DFT results

Pd16Se7 (I-43m, #217)
functional: r²SCAN
ε″ (interband, 3 eV): 11
ε″ (interband, 5 eV): 7.0